Computed values

Task: estimate the r2SCAN meta-GGA result for interstitial H paired with Ti substituting for Mo in Mo (molybdenum) (Im-3m, #229) (108-site supercell, pair separation 3.61 Å, 1 common host neighbor, H coordinated by 4 Mo).
Answer: nearest H–Mo separation 1.83 Å